According to RPBE//r2SCAN+rVV10, the reaction NH3(g) → NH2* + H* (dissociative adsorption; NH2 goes to the In atom and H to the N atom) at two bonded surface atoms (bare In and bare N) on bare InN(11$\bar{2}$0) (in-plane supercell area 1.40 nm²) (remark: not checked against measurements) has an adsorption energy before reaction (negative if bound) of -0.91 eV and an overall reaction energy, from the separated reactants to the product of -0.79 eV.